Simulation summary

pristine NiAl (110) facet, surface Al atom (bonded to 6 Ni and 2 Al, and to N of the adsorbate; 0.4 Å above the adsorbate-free surface's top heavy atom; one of 2 alike) beside intact adsorbed Zr(NMe2)4, θ = 1.08 nm⁻²; r2SCAN+rVV10; smallest bond length d(Al–Ni) 2.53 angstrom; largest bonded Al–Ni distance 2.84 angstrom; length of the shortest aluminum–aluminum bond 2.88 angstrom; maximum Al–Al bond length 2.91 angstrom; d(Al–N_ads) 1.99 angstrom